With r2SCAN+rVV10, we obtain for one He atom in amorphous SiO2 network averaging 1/6 OH group per Si atom (model stoichiometry Si36O75H6) (saddle-point configuration at one amorphous cell's bottleneck, nearest atom 2.49 Å from the bottleneck center in the gas-free matrix, minimum penetrant–matrix distance He–O 2.55 Å) (remark: the glass is a bond-switching model) an atoms-in-molecules (AIM) charge on helium of -0.01 e, a largest single-atom displacement of the glass network of 0.07 Å and a deformation energy of the glass of 0.01 eV.
With DFT (r2SCAN), we obtain for (111) cleavage through a layer of interstitial He in cubic Al in Fm-3m, cubic (helium sheet concentration 3.63/nm², equivalent to 1 in every 4 primitive planar cells, neutral supercell, to be split at an interlayer distance of 2.30 Å, He in the still intact crystal) (remark: the guests by themselves already part the crystal) a partial charge on helium from Bader analysis of -0.14 e, a minimum He-Al distance of 1.955 Å and an expansion perpendicular to the sheet of 1.38 Å.
Calculations on one He atom in OSG (SiCOH) with one methyl group per three Si atoms (modeled as Si30C10O55H30) (guest stationary in the most stable position of one cell, its centre 2.98 Å from the nearest atom of the empty glass, nearest guest–host pair He–O at 2.99 Å) with r2SCAN+rVV10 (remark: the glass is a bond-switching model) yield an atoms-in-molecules (AIM) charge on helium of -0.01 e, a largest single-atom displacement of the glass network of 0.02 Å and a deformation energy of the glass of 0.00 eV.
With r2SCAN+rVV10, we obtain for one He atom in amorphous SiO2 (at one cell's lowest site, centred 3.03 Å from the nearest atom of the undisturbed glass, closest contact He to O 3.04 Å, at rest) (remark: a learned potential made the glass) an atoms-in-molecules (AIM) charge on helium of -0.01 e, a largest single-atom displacement of the glass network of 0.02 Å and a deformation energy of the glass of 0.00 eV.
Calculations on one He atom in a-HfAl2O5 (bottleneck in one glass cell, saddle-point geometry, ring composition 2 Al + 2 Hf + 4 O, center-to-nearest-atom distance 1.59 Å in the unperturbed host, shortest contact r(He···O) = 1.99 Å) with r2SCAN+rVV10 (remark: a learned potential made the glass) yield an atoms-in-molecules (AIM) charge on helium of -0.04 e, a largest single-atom displacement of the glass network of 0.41 Å and a deformation energy of the glass of 0.53 eV.
With DFT (r2SCAN), we obtain for one helium atom captured by a single vacancy in cubic Cu in Fm-3m, cubic (nearest neighbors of He: 12 Cu) a partial charge on helium from Bader analysis of -0.09 e and a He Bader volume of 5.4 Å³.
With DFT (r2SCAN), we obtain for interstitial He at the I1 stacking fault on (0001) in InN in P63mc (charge 0) a QTAIM charge of He at the energetically most favorable site in the fault of -0.08 e, a nearest-neighbor distance of He at the most stable fault site of 2.208 Å, a Bader charge on He in the bulk-like region far from the fault of -0.07 e, a nearest-neighbor distance of He far from the fault of 2.355 Å and a ΔV_rel at a site remote from the fault plane of 2.9 Å³.
Calculations on one He atom in a-GeS2 (saddle-point configuration at one amorphous cell's bottleneck, nearest atom 2.71 Å from the bottleneck center in the gas-free matrix, minimum penetrant–matrix distance He–S 2.75 Å) with r2SCAN+rVV10 (remark: a learned potential made the glass) yield an atoms-in-molecules (AIM) charge on helium of -0.02 e, a largest single-atom displacement of the glass network of 0.33 Å and a deformation energy of the glass of 0.03 eV.
Calculations on one He atom in Si32C16O48H32 model of organosilicate glass (SiCOH) in which one bridge in four is CH2 (TS at the diffusion bottleneck of one supercell, ring containing 8 Si, 2 C and 6 O, centred 2.17 Å from the nearest atom of the undistorted network, closest approach He···H 2.20 Å) with r2SCAN+rVV10 (remark: the glass is a bond-switching model) yield an atoms-in-molecules (AIM) charge on helium of -0.02 e, a largest single-atom displacement of the glass network of 0.22 Å and a deformation energy of the glass of 0.04 eV.
Calculations on one He atom in phosphosilicate glass (PSG) with P:Si = 1:8 (Si32P4O74 model) (guest stationary in the most stable position of one cell, its centre 3.04 Å from the nearest atom of the empty glass, nearest guest–host pair He–O at 3.08 Å) with r2SCAN+rVV10 (remark: the glass is a bond-switching model) yield an atoms-in-molecules (AIM) charge on helium of -0.01 e, a largest single-atom displacement of the glass network of 0.20 Å and a deformation energy of the glass of 0.00 eV.
Calculations on one helium atom captured by a single vacancy in cubic Rh in Fm-3m, cubic (nearest neighbors of He: 12 Rh) with DFT (r2SCAN) yield a partial charge on helium from Bader analysis of -0.09 e and a He Bader volume of 5.1 Å³.
Calculations on He_i at the (10-10) IDB* in hexagonal AlN in P63mc, hexagonal (q = 0) with DFT (r2SCAN) yield a QTAIM charge of He at the energetically most favorable site in the fault of -0.10 e, a nearest-neighbor distance of He at the most stable fault site of 2.051 Å, a Bader charge on He in the bulk-like region far from the fault of -0.11 e, a nearest-neighbor distance of He far from the fault of 1.994 Å and a ΔV_rel at a site remote from the fault plane of 3.2 Å³.
Calculations on one He atom in a-SiBCN (8 at.% H, Si28B24N54C8H10 supercell) (guest stationary in the most stable position of one cell, its centre 3 Å from the nearest atom of the empty glass, nearest guest–host pair He–H at 3.01 Å) with r2SCAN+rVV10 (remark: the glass is a bond-switching model) yield an atoms-in-molecules (AIM) charge on helium of -0.01 e, a largest single-atom displacement of the glass network of 0.01 Å and a deformation energy of the glass of 0.00 eV.
Calculations on one He atom in a-ZrO2 (guest stationary in the most stable position of one cell, its centre 2.38 Å from the nearest atom of the empty glass, nearest guest–host pair He–O at 2.41 Å) with r2SCAN+rVV10 (remark: a learned potential made the glass) yield an atoms-in-molecules (AIM) charge on helium of -0.03 e, a largest single-atom displacement of the glass network of 0.06 Å and a deformation energy of the glass of 0.01 eV.
Calculations on interstitial He at the I3 (T2) stacking fault on (0001) in Si in P63/mmc (charge 0) with r2SCAN (VASP) yield a He Bader charge (most energetically favorable site at or next to the fault plane) of -0.1 e, a closest helium–silicon contact at the energetically preferred site in or adjoining the fault of 2.547 Å, a Bader charge on He in the bulk-like region far from the fault of -0.1 e, a shortest nearest-neighbour distance d(He–Si) at a site remote from the fault of 2.546 Å and a ΔV_rel at a site remote from the fault plane of 3.2 Å³.
With r2SCAN+rVV10, we obtain for one He atom in hydrogenated amorphous SiCN with 21 atomic percent hydrogen (simulated as Si46N32C26H28) (TS at the diffusion bottleneck of one supercell, ring containing 9 Si, 4 C and 5 N, centred 1.49 Å from the nearest atom of the undistorted network, closest approach He···H 1.72 Å) (remark: the glass is a bond-switching model) an atoms-in-molecules (AIM) charge on helium of -0.03 e, a largest single-atom displacement of the glass network of 0.52 Å and a deformation energy of the glass of 0.15 eV.